| Crystal | Symmetry | Theory | σ_abs at the first N K-edge XAS peak (BSE) [Mb] |
|---|---|---|---|
| C1 F7 N1 | Pc | the Bethe-Salpeter equation for an X-ray absorption spectrum (on r²SCAN's bands) | 24.96 |
| Li7N2H | R-3m | the Bethe-Salpeter equation for an X-ray absorption spectrum (on r²SCAN's bands) | 2.17 |
| nitrogen oxide trifluoride | Pnma | the Bethe-Salpeter equation for an X-ray absorption spectrum (on r²SCAN's bands) | 18.87 |
| ZnN2O2F4 | C2/m | the Bethe-Salpeter equation for an X-ray absorption spectrum (on r²SCAN's bands) | 16.55 |